Simulation summary

According to PBEsol, the (110) surface of IrNiO4 in I41md (8.8 Å film) has a vacuum work function of 6.52 eV.
According to PBEsol, the (100) surface of V2AuS4 in #44 (4.7 Å thick) has a vacuum work function of 4.95 eV.
At the HSE06 level, the (001) surface of Y5Bi4S in #87 (6.1 Å thick) shows a vacuum work function of 3.53 eV.
At the r2SCAN+D3(BJ)-ATM level, Sn on the Sb site in a sheet of Cu2Sb2S5 (1 in every 8 substituted) shows a vacuum work function of 6.01 eV.
At the r²SCAN level, the (10-10) surface of W2Co3Ni3 in R32 (5.8 Å film) shows a vacuum work function of 4.55 eV.
At the LDA level, the (110) surface of Ca4Al2N in #141 (6.8 Å thick) shows a vacuum work function of 2.65 eV.
At the LDA level, the (001) surface of Mg4Co in C2/c (15.6 Å film) shows a vacuum work function of 3.44 eV.
According to r2SCAN+rVV10, the (10-10) surface of SrAu6Si in #166 (7.7 Å thick) has a vacuum work function of 4.28 eV.
According to r2SCAN+SOC, the (101) surface of Ta5W4Mo in #123 (12.6 Å thick) has a vacuum work function of 4.01 eV.
According to vdW-DF3-opt1, the (010) surface of V2CuGa in #11 (9.4 Å thick) has a vacuum work function of 4.20 eV.
At the AM05 level, the (11-20) surface of Nb4AlC2As in #187 (6.4 Å thick) shows a vacuum work function of 3.47 eV.
According to HSE06, the (0001) surface of Y4RuIr2 in R-3m (15.5 Å film) has a vacuum work function of 2.82 eV.
According to r²SCAN, a slab model of the (0001) surface of Mg4PdZn2 (film thickness ~7 Å, plane indexed on the ordered lattice) (remark: doubtful) has a vacuum work function of 3.38 eV.
According to optB86b-vdW, the (10-10) surface of In2GaN3 in #164 (11.0 Å thick) has a vacuum work function of 5.21 eV.
At the HSEsol level, a (110) film of Hf2RhZn (about 9 Å thick, with Au for the outermost Rh) shows a vacuum work function of 4.56 eV.
At the LDA level, the (001) surface of Co2PdNi6 in #12 (21.3 Å thick) shows a vacuum work function of 4.35 eV.